Computed values

crystal, space group, system, measured, functional, remark, result
trigonal PbMnZnF₆, No. 149, -, -, rSCAN, -, hole eff. mass (directional harmonic avg.) 4.851 m₀; max. atomic spin moment m_s 4.601 μ_B
tetragonal tungsten bronze K₃Li₂Nb₅O₁₅, No. 127, under biaxial strain of -1.5% in the (110) plane, -, DFT-PBEsol, -, hole eff. mass (directional harmonic avg.) 1.991 m₀; E_strain 6.967 meV atom⁻¹; average of the two in-plane principal stresses (tension taken as positive) -5.985 GPa
monoclinic HfGeO₄, No. 8, -, -, DFT-r2SCAN, doubtful, hole eff. mass (directional harmonic avg.) 7.703 m₀
trigonal Pb₅SnS₃Te₃, No. 156, -1.2% uniaxial strain parallel to [0001], -, DFT-PBEsol, doubtful: the gap is so narrow that the bands may be inverted, hole eff. mass (directional harmonic avg.) 0.094 m₀
monoclinic C₂HgN₂Te₂, No. 12, -, -, r2SCAN+D3(BJ), -, hole eff. mass (directional harmonic avg.) 0.792 m₀
monoclinic Ga₄TaNb₃O₁₆, No. 5, -1.2% uniaxial strain parallel to [001], -, DFT-PBEsol, doubtful, hole eff. mass (directional harmonic avg.) 2.032 m₀
CaPb2Te3, Immm, on the lattice of CaSn2Te3, -, TASK, -, hole eff. mass (directional harmonic avg.) 0.181 m₀
triclinic C₂₄H₁₅NF₆O₈S₈, No. 2, -, -, rVV10, doubtful, hole eff. mass (directional harmonic avg.) 1.763 m₀
orthorhombic HgWO₄, No. 63, -, -, mBJ, -, hole eff. mass (directional harmonic avg.) 1.593 m₀
trigonal BaAgAlF₆, No. 149, P = 6 GPa, -, DFT-PBEsol, doubtful, hole eff. mass (directional harmonic avg.) 6.384 m₀
In2Si2O7, C2/m, -4.5% biaxial strain in the (010) plane, -, DFT-HSE06, doubtful, hole eff. mass (directional harmonic avg.) 2.275 m₀
Mg4SSe3, Pmm2, -, -, DFT-HSE06, doubtful, hole eff. mass (directional harmonic avg.) 0.872 m₀
triclinic C₂H₂BClF₃N, No. 2, -, -, r2SCAN+D3(BJ)-ATM, doubtful, hole eff. mass (directional harmonic avg.) 5.254 m₀
orthorhombic FrTlMnF₅, No. 47, -, -, r2SCAN+rVV10, doubtful, hole eff. mass (directional harmonic avg.) 2.620 m₀
orthorhombic CBrN, No. 44, -, -, DFT (LDA), -, hole eff. mass (directional harmonic avg.) 1.212 m₀
rhombohedral HgGaN₃O₆, No. 146, -, -, DFT-PBEsol, doubtful, hole eff. mass (directional harmonic avg.) 2.130 m₀
tetragonal Hf₃ZrO₈, No. 121, under biaxial strain of +2% in the (001) plane, -, vdW-DF-cx, doubtful, hole eff. mass (directional harmonic avg.) 1.422 m₀
triclinic C₉H₉ClN₂O₂, No. 2, "(001) biaxial strain, ε_∥ = +2.4%, ε_⊥ = 0", -, rVV10, -, hole eff. mass (directional harmonic avg.) 2.834 m₀; E_strain 1.048 meV atom⁻¹; average of the two in-plane principal stresses (tension taken as positive) 0.645 GPa
monoclinic Ba₂Y₂O₅, No. 12, -, -, DFT-r2SCAN, -, hole eff. mass (directional harmonic avg.) 1.378 m₀; median photon energy of the optical transitions 8.938 eV
orthorhombic La₂YBiO₄Te₂, No. 38, -2% uniaxial strain parallel to [010], -, DFT-r2SCAN, -, hole eff. mass (directional harmonic avg.) 0.614 m₀; E_strain 3.719 meV atom⁻¹; uniaxial stress σ (positive in tension) -2.748 GPa
hexagonal AgCN, No. 183, -, -, DFT (LDA), -, hole eff. mass (directional harmonic avg.) 1.390 m₀
monoclinic SnSe, No. 11, "under uniaxial strain of -3% in the [100] direction, other dimensions fixed", "unstrained SnSe (orthorhombic, distorted NaCl, Pnma): hole mass = 0.15 m_e", vdW-DF-C09, doubtful: the gap is so narrow that the bands may be inverted, hole eff. mass (directional harmonic avg.) 0.100 m₀
rhombohedral Rb₃SbF₆, No. 146, under biaxial strain of +2% in the (0001) plane, -, DFT-r2SCAN, doubtful, hole eff. mass (directional harmonic avg.) 6.315 m₀
Cd7STe6, R3m, -, -, vdW-DF, -, hole eff. mass (directional harmonic avg.) 0.170 m₀
rhombohedral MgLa₂ZrO₆, No. 148, under biaxial strain of +1.5% in the (0001) plane, -, r2SCAN+rVV10, -, hole eff. mass (directional harmonic avg.) 1.126 m₀; E_strain 6.128 meV atom⁻¹; average of the two in-plane principal stresses (tension taken as positive) 5.200 GPa
monoclinic C₁₆H₆S₆, No. 15, P = 3 GPa, -, EV93, -, hole eff. mass (directional harmonic avg.) 1.127 m₀
cubic Cs₆TaNbPo₈, No. 215, -, -, DFT-PBEsol, -, hole eff. mass (directional harmonic avg.) 0.858 m₀; median photon energy of the optical transitions 3.574 eV
C32H26P2O4, P-1, -, -, vdW-DF3-opt2, doubtful, hole eff. mass (directional harmonic avg.) 8.687 m₀
Li6AsBi, P-6m2, -, -, BEEF-vdW, -, hole eff. mass (directional harmonic avg.) 0.290 m₀
trigonal ZrSn₂S₆, No. 164, -, -, DFT (LDA), -, hole eff. mass (directional harmonic avg.) 0.892 m₀
orthorhombic LaYAl₂O₆, No. 51, "ordered, space group Pmma, 67% unlike pairs", -, TPSS, doubtful, hole eff. mass (directional harmonic avg.) 1.417 m₀
MgCN2, R-3m, "-1.5% biaxial strain in the (11-20) plane, other dimensions held", -, DFT-PBEsol, -, hole eff. mass (directional harmonic avg.) 1.160 m₀; E_strain 5.499 meV atom⁻¹; average of the two in-plane principal stresses (tension taken as positive) -5.301 GPa